Simulation summary

| compound | space group | case | theory | mean density of states in a window of roughly ±0.2 eV centred on E_F [states/eV per atom] |
|---|---|---|---|---|
| (001) intermetallic Zr3Sn surface | Cmcm | 10.3 Å film | r2SCAN | 1.176 |
| lutetium tungsten oxide LuWO4 | P2/c | (010) face, 16.4 Å film | r2SCAN | 0.468 |